DFT results

Task: estimate the DFT-PBEsol result for a film, in (100) orientation, of MgPtIn (~14 Å thick).
Answer: theoretical band gap E_g 0.0 eV

Task: estimate the DFT (r2SCAN) result for a neutral Rh monovacancy (next to 8 Rh and 4 Ti) in tetragonal TiRh5Zn2 [I4/mmm] (32-site supercell).
Answer: mean radial shift ⟨Δr⟩ of the defect's first neighbours (negative if inward) -0.048 Å and greatest distance moved by any host atom 0.104 Å

Task: estimate the hybrid DFT (HSE06) result for triclinic MnAs2F12 [P-1] (remark: doubtful: it includes the strain energy of another functional's geometry).
Answer: formation energy from the elements -2.3 eV/atom

Q: What does DFT-PBEsol give for cubic Rh3Ga [Pm-3m]?
A: The incompressibility is 246 GPa.

Q: What does hybrid DFT (HSE06) give for BaSrRh6Zn4 [P6/mmm]?
A: The theoretical band gap E_g is 0.0 eV.

Task: estimate the DFT (LDA) result for hexagonal Ni3Pt [P63/mmc] (remark: doubtful: it includes the strain energy of another functional's geometry).
Answer: formation energy from the elements 0.0 eV/atom

Task: estimate the hybrid DFT (HSE06) result for a (010)-oriented surface of orthorhombic Ca3FeN3 [Cmcm] (9.9 Å thin film).
Answer: theoretical band gap E_g 1.1 eV

Task: estimate the DFT-PBEsol result for monoclinic LaPtGe2 [P21/m].
Answer: electronic density of states near the Fermi level (within about 0.4 eV) 0.390 states/eV per atom

Task: estimate the DFT-PBEsol result for tetragonal UFeAs2 [P4/nmm].
Answer: cell volume per atom 17 Å^3/atom

Task: estimate the optB88-vdW result for the (110) surface of SrCa2Zn3 [P4/mmm] (10.4 Å film).
Answer: electronic density of states near the Fermi level (within about 0.2 eV) 0.899 states/eV per atom

Q: What does DFT (r2SCAN) give for a neutral interstitial C atom in tetragonal W4Ir5Zn [P4/mmm] (40-site supercell)?
A: The electronic density of states near the Fermi level (within about 0.4 eV) is 0.429 states/eV per atom.

Q: What does DFT-PBEsol give for a substitutional Ga impurity at the Ag site in monoclinic silver(I) carbonate (1 of 12 replaced)?
A: The substitutional energy is -1.3 eV.

Q: What does HLE17 give for a substitutional Zn impurity at the Fe site in naquite (iron monosilicide) (1 of 16 replaced) (remark: doubtful: the moment doesn't fit the electron count, so bands are partly filled on this k-mesh)?
A: The M_tot per cell is 13.54 μ_B and the maximum site-projected spin moment is 1.808 μ_B.

Task: estimate the v2-sregTM result for a substitutional B impurity at the C site (next to 3 Mo and 1 W) in trigonal W2MoSiC4 [P3m1] (1 of 16 replaced).
Answer: electronic density of states near the Fermi level (within about 0.4 eV) 0.472 states/eV per atom

Q: What does HSE12s give for the (10-10) surface of Y3PtPd2In3 [P-62m] (13.1 Å film) (remark: doubtful: it includes the strain energy of another functional's geometry)?
A: The γ_surf is 1.3 J/m2.

Task: estimate the DFT-PBEsol result for a neutral O monovacancy (next to 1 Fe and 1 Ta) in orthorhombic Pb2FeTaO6 (lead iron tantalate) [Amm2] (30-site supercell) (remark: not the ground state).
Answer: electronic density of states near the Fermi level (within about 0.4 eV) 0.234 states/eV per atom, spin polarisation near the Fermi level -77.49 %, M_tot per cell 10.92 μ_B and maximum site-projected spin moment 3.481 μ_B

Q: What does DFT (r2SCAN) give for a neutral Ti self-interstitial in monoclinic TiAl7 [C2/m] (32-site supercell)?
A: The electronic density of states near the Fermi level (within about 0.4 eV) is 0.460 states/eV per atom.

Task: estimate the PET-OMat-S (machine-learned potential) result for a (101)-oriented surface of tetragonal Sc4Zn [I4/mmm] (9.6 Å thin film).
Answer: γ_surf 1.2 J/m2

Q: What does DFT (r2SCAN) give for a substitutional Ir impurity at the Pt site (12-fold site) in tetragonal Pt5InGe [P4/mmm] (1 of 20 replaced)?
A: The substitutional energy is 1.2 eV.

Q: What does r2SCAN+rVV10 give for a substitutional Sb impurity at the As site (next to 4 In) in triclinic ordered In0.75Ga0.25P0.25As0.75 [P1] (1 of 12 replaced)?
A: The substitutional energy is 0.7 eV.

Task: estimate the r2SCAN+SOC result for a substitutional Si impurity at the C site (next to 4 Hf, 1 Nb and 1 Ta) in tetragonal ordered HfTa0.5Nb0.5C2 [I4/mmm] (1 of 16 replaced).
Answer: electronic density of states near the Fermi level (within about 0.4 eV) 0.278 states/eV per atom

Q: What does hybrid DFT (HSE06) give for rhombohedral CaHgO2 [R-3m]?
A: The theoretical minimum direct band gap is 4.303 eV.

Q: What does DFT (r2SCAN) give for a film, in (100) orientation, of YMnFeGe2 (thickness ~8 Å, Re replacing the outermost Mn atoms)?
A: The electronic density of states near the Fermi level (within about 0.2 eV) is 0.607 states/eV per atom, the spin polarisation near the Fermi level is -9.05 % and the maximum site-projected spin moment is 2.735 μ_B.

Task: estimate the PET-OMat-S (machine-learned potential) result for YCoGe2 [Cmcm].
Answer: cell volume per atom 18 Å^3/atom